r2SCAN+rVV10 predicts that LiBaBiCl6 (P312) has an energy separation between the two highest valence bands of 0.55 eV. DFT-r2SCAN predicts that AlZn4Cu5 (#123) has a R(450 nm) of 56 %, a R(550 nm) of 49 %, a R(633 nm) of 69 % and a R(650 nm) of 78 %. DFT-r2SCAN predicts that YbCsP2O7 (#14) has a formation enthalpy of -2.81 eV per atom. DFT-r2SCAN predicts that Y3CF3 (#148) has an interstitial electron count per f.u. of 0.33. r2SCAN+rVV10 predicts that EuBrCl2 (#6) has a plasma energy of 0.27 eV, a r.m.s. Fermi speed of 0.49 ×10⁵ m/s, a ρ0λ product of 369 ×10⁻¹⁶ Ω m², a minimum unscreened plasma frequency of 0.17 eV, a largest principal value of ωp of 0.34 eV and a best-axis ρλ of 244 ×10⁻¹⁶ Ω m². r2SCAN+U gives CoTeO4 (P21/c) an effective mass of electrons at an angle of 4° to the crystallographic c axis of 0.38 m0, an effective electron mass at 4° to the a* axis of 0.45 m0 and a b-axis electron effective mass of 0.49 m0. DFT-r2SCAN gives Mo5NiIr4 (P4/mmm) a N(EF) including spin-orbit coupling of 0.63 per eV per atom. r2SCAN shifted to the HSE06 gap gives NbInSrO5 (#15) a static index of refraction (electronic only) of 2.00, an ε∞ of 4.00, a n(589 nm) of 2.06, a Δn(λ → ∞) of 0.043, a birefringence at 589 nm of 0.055 and a Vd of 25. DFT-r2SCAN predicts that melilite-type ZnPb2Si2O7 has a Si 3p electron count per atom (filled states) of 0.9, a VBM-referenced center of mass of the occupied Si 3p partial DOS of -4.57 eV, an O 2p electron count per atom (filled states) of 5.1 and a VBM-referenced center of mass of the occupied O 2p partial DOS of -2.87 eV. DFT-r2SCAN gives AgYSrS3 (#11) a K/G of 1.84, a longitudinal wave speed cL of 4.63 km s⁻¹, a shear-wave speed cs of 2.60 km s⁻¹, an average speed of sound of 2.89 km s⁻¹, a Debye temp. of 300 K and a minimum lattice contribution to the thermal conductivity of 0.66 W m⁻¹ K⁻¹. r2SCAN+rVV10 predicts that C4H32N2O20P4Zn (P-1) has a hull distance of 66 meV per atom, a cohesive energy per atom of 4.09 eV per atom and a ρ of 1.92 g cm⁻³. DFT-r2SCAN predicts that Sn2InIr (#63) has an unscreened intraband plasma energy of 3.27 eV, a smallest eigenvalue of the unscreened plasma frequency tensor of 2.56 eV, a lowest plasmon energy of 14.78 eV, a percentage of solar radiation absorbed by an opaque slab of 44 %, a visible light transmission (VLT) through a 10 nm film of 16 % and a hyperbolic spectral bandwidth Δ(ħω) of 0.00 eV.